Simulation summary

- rhombohedral TiNb2Hf2C5 (space group R3m), point defect Zr_{Ti}, sublattice concentration 1/4: DFT-r2SCAN substitution energy 0.1 eV
- monoclinic Mo5Nb (0 1 0) (space group C2/m), slab thickness = 6.7 Å: PET-OMAD-S (machine-learned potential) surface energy 3.0 J/m2
- hexagonal Zn3LaN3 (space group P63/mmc), point defect Vac_{La} (q = 0), calculated in a cell of 42 atoms: DD-RSH-CAM calculated widest gap near the Fermi level 1.416 eV, calculated gap between filled and empty levels 0.000 eV, net spin moment of the cell 1 μB, largest spin moment on one atom 0.257 μB
- trigonal CeH2P2O6 (space group P-3m1), two-dimensional structure, 3L: r2SCAN+D4 ionization potential 7.0 eV
- cubic Rh3Ru (3 1 1) (space group Pm-3m), slab thickness = 9.1 Å: DFT-r2SCAN mean distance to the nearest neighbour 2.564 Å, distance between the film's outermost nuclei 7.728 Å, shortest distance between two atoms 2.482 Å
- orthorhombic AlAgCu4Co2 (space group Pmm2): DFT-PBEsol (remark: doubtful) spin polarisation near the Fermi level -45.40 %
- cubic RuNbTa2 (1 1 0) (space group Fm-3m), slab thickness = 11.3 Å: DFT-r2SCAN mean distance to the nearest neighbour 2.707 Å, distance between the film's outermost nuclei 9.330 Å, shortest distance between two atoms 2.653 Å
- Zr3RuLiZn (space group I4/mmm): PET-OMAD-S (machine-learned potential) volume 18 Å³/atom